{"compound": "Ag7Al", "space_group": "C2/m", "system": "neutral Al-on-Ag antisite (next to 12 Ag), 32-atom cell, Ag-rich", "method": "BEEF-vdW", "remark": "doubtful: it includes the strain energy of another functional's geometry", "E_f [eV]": -0.42}
{"compound": "GeSiCSn", "space_group": "#24", "system": "neutral Ge-on-Sn antisite defect, 32-atom cell, from the pure elements", "method": "r2SCAN+D3(BJ)-ATM", "E_f [eV]": -0.25}
{"compound": "Sr2Zn2Sb2O", "space_group": "P63/mmc", "system": "neutral Sr vacancy (6-fold site), 42-atom cell, from the pure elements", "method": "PBEsol+D3", "remark": "doubtful: it includes the strain energy of another functional's geometry", "E_f [eV]": 4.58}
{"compound": "ZnCd2MgS4", "space_group": "#160", "system": "neutral S-site vacancy (next to 3 Mg and 1 Zn), 32-atom cell, from the pure elements", "method": "SCAN", "remark": "doubtful: it includes the strain energy of another functional's geometry", "E_f [eV]": 4.51}
{"compound": "ordered Sn0.3Ge0.3Si0.4", "space_group": "#8", "system": "neutral Ge self-interstitial, 30-atom cell, from the pure elements", "method": "SCAN", "remark": "doubtful: it includes the strain energy of another functional's geometry", "E_f [eV]": 3.24}
{"compound": "Cd5B3O9F", "space_group": "Cm", "system": "neutral B vacancy (site 2 of 2), 36-atom cell, from the pure elements", "method": "r²SCAN", "remark": "doubtful: it includes the strain energy of another functional's geometry", "E_f [eV]": 8.43}
{"compound": "MnCuCs2Cl6", "space_group": "#139", "system": "neutral H interstitial defect, 30-atom cell, from the pure elements", "method": "OFR2", "remark": "doubtful: it includes the strain energy of another functional's geometry", "E_f [eV]": 0.50}
{"compound": "Ni4AuGa3", "space_group": "P4/mmm", "system": "neutral Au vacancy, 32-atom cell, from the pure elements", "method": "HSE06", "remark": "doubtful: it includes the strain energy of another functional's geometry", "E_f [eV]": 1.32}
{"compound": "Cs4O5At", "space_group": "I4", "system": "neutral O interstitial, 30-atom cell, from the pure elements", "method": "LDA", "remark": "doubtful: it includes the strain energy of another functional's geometry", "E_f [eV]": 2.02}
{"compound": "ordered Ga0.75Al0.25As", "space_group": "#160", "system": "neutral Ga-site vacancy (site 6 of 6), 48-atom cell, from the pure elements", "method": "HSE06", "remark": "doubtful: it includes the strain energy of another functional's geometry", "E_f [eV]": 4.34}
{"compound": "In2KCsI4", "space_group": "#10", "system": "neutral I-site vacancy (next to 1 Cs, 3 In and 2 K), 32-atom cell, from the pure elements", "method": "HSE06", "E_f [eV]": 2.93}
{"compound": "TiTa2Ba3O9", "space_group": "#164", "system": "neutral Ta-site vacancy, 45-atom cell, from the pure elements", "method": "PBEsol", "E_f [eV]": 2.09}
{"compound": "LaBaTe2", "space_group": "#194", "system": "neutral La self-interstitial, 32-atom cell, from the pure elements", "method": "PBEsol", "E_f [eV]": 2.58}
{"compound": "PtCuCaGe2", "space_group": "#119", "system": "neutral Pt-on-Ge antisite defect, 25-atom cell, from the pure elements", "method": "r2SCAN+SOC", "remark": "doubtful: it includes the strain energy of another functional's geometry", "E_f [eV]": 0.10}
{"compound": "Al6CoRu5", "space_group": "#123", "system": "neutral N interstitial defect, 24-atom cell, from the pure elements", "method": "vdW-DF-cx", "remark": "doubtful: it includes the strain energy of another functional's geometry", "E_f [eV]": 0.09}
{"compound": "HfZr4C5", "space_group": "C2/m", "system": "neutral C vacancy (site 1 of 3), 30-atom cell, from the pure elements", "method": "PBEsol", "E_f [eV]": 0.89}